Computed values

Compound & Case & Functional & Remark & Result \\
\hline
isolated slab with 5 metal-atom layers built from bulk ferroelectric Pca21 Hf$_{0.5}$Zr$_{0.5}$O$_2$ in the (111) orientation & [001] polar axis, alternating Hf/Zr cation planes, F⁻ adsorption on the positive face and F-for-O substitution on the negative face, 1 of each per 91 Å² (1×2) cell & r2SCAN+rVV10 & not checked against measurements & layer-resolved ECoN, cation layer 1 from the positive (P+) polar surface 5.7; layer-resolved ECoN, cation layer 2 from the positive (P+) polar surface 6.7; layer-resolved ECoN, cation layer 3 from the positive (P+) polar surface 6.8; layer-resolved ECoN, cation layer 4 from the positive (P+) polar surface 6.7; layer-resolved ECoN, cation layer 5 from the positive (P+) polar surface 5.8 \\
isolated slab with 6 metal-atom layers built from bulk ferroelectric Pca21 ZrO$_2$ in the (001) orientation & polar c axis, 2 F⁻ adsorbed on the positive surface and 2 O replaced by F on the negative surface per 27 Å² cell, faces labeled by the as-cut polarization & r2SCAN+rVV10 & not checked against measurements; the film left that phase as it relaxed, and what it became depends on the search & layer-resolved ECoN, cation layer 1 from the positive (P+) polar surface 6.0; layer-resolved ECoN, cation layer 2 from the positive (P+) polar surface 6.7; layer-resolved ECoN, cation layer 3 from the positive (P+) polar surface 6.7; layer-resolved ECoN, cation layer 4 from the positive (P+) polar surface 6.7; layer-resolved ECoN, cation layer 5 from the positive (P+) polar surface 6.7; layer-resolved ECoN, cation layer 6 from the positive (P+) polar surface 6.0 \\